Formula & Space group & System & Theory & Result \\
\hline
ZnGa$_2$GeAs$_4$ & I$\bar{4}$2m, #121 & (110)-oriented surface & r2SCAN+rVV10 & surface formation energy 0.86 J/m^2 \\
LiAgAl$_2$TiSi$_3$O$_{12}$ & P2$_1$, #4 & - & r2SCAN & cell volume per atom 11.2 Å³ per atom \\
Hf$_2$SiN$_4$ & Fd$\bar{3}$m, #227 & (210)-oriented surface & r2SCAN & surface formation energy 1.51 J/m^2 \\
ordered InAs$_{0.5}$P$_{0.5}$ & I$\bar{4}$2d, #122 & - & r2SCAN+rVV10 & formation energy per atom -0.35 eV/atom \\
Ca$_5$V$_2$O$_{10}$ & P2$_1$/c, #14 & - & r2SCAN+U & magnetization M 0.00 μB per atom \\
As$_{15}$Te$_2$S$_{16}$Br$_{15}$ & P1, #1 & - & r2SCAN & electronic dielectric permittivity ε$_{el}$ (r2SCAN meta-GGA) 7.37 \\
Cs$_6$Mg$_5$As$_4$S$_2$ & Ibam, #72 & - & HSE06+D3 & formation energy per atom -1.02 eV/atom \\
W$_5$Ge$_2$ & I4/mmm, #139 & - & r2SCAN & formation energy per atom 0.07 eV/atom \\